Computed values

Task: estimate the PBEsol ΔSCF on r²SCAN+rVV10 geometries result for a C atom (bonded to 3 H and N; one of 8 alike) of intact adsorbed Sn(NMe2)4 on SiO2(101) (α-cristobalite, 4.9 F nm⁻²) (coverage 0.61 per nm²) (remark: its lab check passed, but had no case like this).
Answer: C 1s binding energy (referenced to the vacuum level of the adsorbate-free surface, calibrated to one measured line) 291.72 eV